DFT results

r2SCAN with a full core hole run on amorphous InGaZnO4 (cooled at 3 K/ps), O atom (of a hydroxyl; neighbours Zn at 1.97 Å (which has 4 O), In at 2.12 Å (6 O); H at 0.971 Å; 0.97 Å from the defect) at interstitial H (charge +1; as a hydroxyl; nearest metals Zn at 2.4 Å, In at 2.7 Å, Zn at 2.9 Å, Ga at 3.0 Å and Zn at 3.0 Å), 1 eV broadening, energy scale calibrated to ZnO's measured peak (remark: such values missed their lab check; a learned potential made the glass; includes a lasting rearrangement of the glass) finished: onset of the O K-edge absorption (where the cross-section reaches 0.25 Mb) = 533.37 eV, centroid of the O K-edge absorption (over 528 to 548 eV) = 539.36 eV, peak energy of the O K-edge absorption (1st of 3 peaks) = 536.6 eV, peak energy of the O K-edge absorption (2nd of 3 peaks) = 538.9 eV, peak energy of the O K-edge absorption (3rd of 3 peaks) = 546.8 eV